First-principles data

When La₄Mn₂Si₂H₇ [P4mm] is calculated with r2SCAN, the magnetization M is 0.0 μB/atom.

When RbCoO₂ [Pna2₁] is calculated with r2SCAN+U, the V/N is 17 Å³/atom.

In experiments on Au (Fm-3m), the density is 19.32 g/cm³ (cast). We ran r2SCAN on body-centered cubic Au and found that its density ρ is 18.48 g/cm3, its ΔE vs. competing phases is 24 meV per atom and its electronic DOS g(EF) is 0.27 per eV per atom.

We ran HSE06 on LiAgTe [F-43m] and found that its calculated E_gap is 1.6 eV.

When beta-YbBO₃ is calculated with r2SCAN (remark: the magnetic order is undecided), the maximum local magnetic moment is 0.93 μ_B, the magnetisation μ0M is 0.20 T and the magnetic energy difference ΔE = E_other − EFM (lowest-energy other order) is 0.0 meV per magnetic atom.

When CoF₄ [P-1] (element: Li) is calculated with derived from the filling of voids (a learned potential's choice of filling), the gravimetric capacity when filled with Li is 65 mAh/g.

When Fe2HfGe [Fm-3m] is calculated with r2SCAN, the magnetization M is 0.0 μB/atom.

We ran r2SCAN on HgZnS2 [I-42d] (remark: the crystal is unstable) and found that its −ΔE_rxn for O₂ uptake is 3.74 eV per molecule.